| compound | functional | remark | harmonic free energy of adsorption at 10 Pa (200 °C) [eV] | harmonic free energy of adsorption at 10 Pa (300 °C) [eV] | harmonic free energy of adsorption at 10 Pa (400 °C) [eV] |
|---|---|---|---|---|---|
| CH2CHCHCO adsorbed on Rh(111) | RPBE//rev-vdW-DF2 | the same calculation in rev-vdW-DF2 missed its lab check on binding energies | 0.06 | 0.37 | 0.68 |
| CH2CHI adsorbed on Ir(111) | optB88-vdW//rev-vdW-DF2 | the same calculation in rev-vdW-DF2 missed its lab check on binding energies; some starts fell apart, so it may be short-lived | -0.43 | -0.15 | 0.13 |
| MoCl3 on Mo(110) | RPBE//rev-vdW-DF2 | the same calculation in rev-vdW-DF2 missed its lab check on binding energies; some starts fell apart, so it may be short-lived | -1.76 | -1.47 | -1.18 |
| atomic F adsorbed on Si-terminated ZrSi2(021) (axes c < a < b) | RPBE//rev-vdW-DF2 | the same calculation in rev-vdW-DF2 missed its lab check on binding energies | -3.83 | -3.62 | -3.40 |